Computed values

r2SCAN gives a neutral P-on-N antisite (site 2 of 2) in Ga4N3P [I-42m] (32-atom cell, from the pure elements) a ΔEf of 1.78 eV.
r2SCAN predicts that a neutral tellurium-site vacancy in ordered Ba0.5Sr0.5Te [R-3m, no. 166] (28-atom supercell, elemental reference states) (remark: doubtful) has a ΔEf of 4.63 eV.
r2SCAN predicts that a neutral H interstitial in Fr2PdH6 [Fm-3m] (36-atom cell, from the pure elements) has a ΔEf of 2.15 eV.
rVV10 predicts that a neutral bismuth-site vacancy in BiLaTe [Pnma, no. 62] (24-atom supercell, elemental reference states) (remark: doubtful: it includes the strain energy of another functional's geometry) has a ΔEf of 1.25 eV.